Computed values

- rutile SnO2 [P42/mnm], Pt on Sn's site: DFT (r2SCAN) (remark: the spin is unsure; this charge state isn't settled) m_loc(Pt), q = +1, PAW-sphere projection 0.39 Bohr magnetons
- Al3Ta [I4/mmm, #139], D022 structure, uniaxial tension along [001] at a constant hydrostatic tension of 2 GPa, all other stress components relaxed, stress and strain measured from the hydrostatic state: DFT (PBEsol) true tensile stress σ at ε = 1% 2.55 GPa, true tensile stress σ at ε = 2.5% 6.19 GPa, true tensile stress σ at ε = 5% 11.7 GPa, true tensile stress σ at ε = 7.5% 16.4 GPa, true tensile stress σ at ε = 10% 20.4 GPa, true tensile stress σ at ε = 12.5% 23.5 GPa
- step SiCl4* → SiCl3* + Cl* on O-precovered CsCl-type RuSi(110) (Ru/Si termination, 12.3 O nm⁻²), supercell area of 0.97 nm²: rev-vdW-DF2 (remark: this method missed its lab check on clean surfaces' barriers; the layer has a lower arrangement that the search missed; the surface itself rearranges; counts from the reactant's rearranged layer; the search may have missed a lower arrangement of the layer; may include a further rebuilding of the surface; only an estimate, as no saddle converged; DFT didn't follow the whole path) Ea,app (from the gas-phase reactant) 1.68 eV
- HfO2 with an amorphous structure, reaction Hf-O + H2S → Hf-SH + H-O of one molecule with one Hf-O bond, attack at the Hf of one HfO7 unit, 2.48 Å bond taken as typical, leaving O shared by 3 Hf at 96° and 138° to this bond: rev-vdW-DF2 on r2SCAN+rVV10 geometries (remark: the same calculation in r2SCAN+rVV10 missed its lab check on reaction energies; a learned potential made the glass; other bonds change too; the search is unsure in glasses with a metal; the molecule falls apart with no barrier; the attacked bond doesn't fully break; includes a lasting rearrangement of the glass) ΔEr with respect to the isolated gas molecule and the empty glass host (exothermic if < 0) 2.27 eV
- Al(OH)2(H2O)-PH2 in water, reactant, before attack at the bond written as a dash: B3LYP-D4/C-PCM Al(central)–P(leaving) bond length 2.360 angstrom
- Zn atom dissolved interstitially in amorphous Ta75Si25, seeded in the largest open-volume sites and relaxed, site-averaged: PBEsol on r2SCAN geometries (remark: not checked against measurements; a learned potential made the glass) solution energy relative to bulk Zn 1.13 eV
- polar orthorhombic (space group No. 29) HfO2 co-substituted with Al (3.12% of cation sites) and Y (3.12% of cation sites) plus compensating O-site vacancies (1.56% of O sites), cell and ions relaxed to zero stress, single Hf30AlYO63 SQS cell: hybrid DFT (HSE06) (remark: not checked against measurements) polycrystalline bulk modulus in the Hill approximation 200 GPa, VRH shear modulus 105 GPa
- rutile O2Ti, Ru-on-Ti substitution (Ru_Ti), net magnetization 2 μB (q = 0), 1 μB (q = -1): HISS (remark: depends on the cell's size; the host also self-traps holes; such barriers missed their lab check, and real ones can be far lower) ΔEb for hole capture, q = -1 (classical, from potential energy curves along the configuration coordinate) 0.94 eV, Marcus barrier for hole capture in charge state -1 0.94 eV
- wurtzite GaN [P63mc, #186], Mg–Mn complex (Mg_Ga–Mn_Ga), charge -1, Cs symmetry, local vibrational mode: the highest of 4, mainly a stretch of N-Mg, in a phonon gap: DFT (r2SCAN) (remark: its lab check passed, but had no case like this) harmonic vibrational frequency 497 1/cm, harmonic wavenumber ν̃ of the ²⁶Mg-labelled defect (²⁶Mg replacing ²⁴Mg) 495 1/cm
- OsAl [Pm-3m], interstitial Ar, under 1 bar of Ar, if no compound forms: RPBE on rescaled r2SCAN geometries (remark: not checked against measurements; the small cell strains the interstitial, raising its energy) log10 of the argon solubility (atoms per host atom) at 100 °C -173.8, log10 of the argon solubility (atoms per host atom) at 400 °C -99.1, log10 of the argon solubility (atoms per host atom) at 800 °C -64.5
- amorphous indium zinc oxide with an atomic In:Zn ratio of 5:1, In atom (neighbours O at 2.11, 2.12, 2.13, 2.24, 2.26 and 2.34 Å; nearest metal Zn at 2.94 Å; 2.69 Å from the defect) at interstitial H (charge +1; as a hydroxyl; nearest metals Zn at 2.5 Å, Zn at 2.5 Å, In at 2.7 Å, In at 2.7 Å and In at 2.8 Å): DFT (r2SCAN) (remark: such values missed their lab check, which had only other elements; a learned potential made the glass) ¹¹⁵In quadrupole coupling C_Q (eQV_zz/h) -154 MHz, EFG asymmetry parameter η 0.62
- reaction HI* → H* + I* on Ru(0001) precovered with 1.9 (MeCp) per nm², supercell area of 1.59 nm²: harmonic transition-state theory on optB88-vdW//rev-vdW-DF2 (remark: the same calculation in rev-vdW-DF2 missed its lab check on clean surfaces' barriers) log10 of the forward rate constant in s⁻¹ at 200 °C 10.6, log10 of the forward rate constant in s⁻¹ at 300 °C 11.0, log10 of the forward rate constant in s⁻¹ at 400 °C 11.2, log10 of the backward rate constant in site⁻¹ s⁻¹ at 300 °C and unit coverages -8.7
- shorted capacitor of polar (Pca21) Hf0.5Zr0.5O2 (001) on Ti-ended TiN(111) and under Au(111), 8 cation planes thick, ordered alloy, rock-salt TiN and fcc Au strained to fit the film, abrupt single-domain model, polarization counted from cubic fluorite, polarized toward the top interface, planes counted from the interface that the polarization points away from: r2SCAN+rVV10 (remark: not checked against measurements; an electrode reconstructed) DOS at the Fermi level in cation layer 1 0.14 per eV per cation, DOS at the Fermi level in cation layer 2 0.0048 per eV per cation, DOS at the Fermi level in cation layer 3 0.00037 per eV per cation, DOS at the Fermi level in cation layer 4 3.3e-05 per eV per cation, DOS at the Fermi level in cation layer 5 3.8e-05 per eV per cation, DOS at the Fermi level in cation layer 6 0.00045 per eV per cation
- AlH(N(CH3)2)2 adsorbed on Al/Cu-terminated θ-CuAl2(101): r2SCAN+rVV10//rev-vdW-DF2 (remark: the same calculation in rev-vdW-DF2 missed its lab check) E_ads (negative if bound) -2.70 eV, formation energy (reference phases: Al(s), CH4(g), NH3(g), H2(g)) 1.53 eV
- S_Te point defect in suspended monolayer GaTe: hybrid DFT (HSE06) (remark: such sites, shapes and spins missed their lab check) total spin magnetisation (q = +1) 1 Bohr magnetons, distance from S to the nearest Ga atom, charge state q = +1 2.36 angstrom, Bader charge of the S atom in charge state +1 -0.93 e, total spin magnetisation (q = 0) 0.0 Bohr magnetons, distance from S to the nearest Ga atom, charge state q = 0 2.38 angstrom, Bader charge of the S atom in charge state 0 -0.95 e
- otherwise H-saturated Si(110) surface, band of the Ge-H stretch of GeH bonded to Ge and two Si (one mode per cell) at the reacting site after the step SiH3CH3(g) → SiH2CH3* + H* (at two bonded surface atoms (bare Ge and bare Ge)), 1.3 nm² surface cell: r2SCAN+rVV10 (remark: the product may have lower forms) harmonic frequency 2048 1/cm, ν_anh (Morse estimate) 1968 1/cm, ω_harm (D in place of H) 1458 1/cm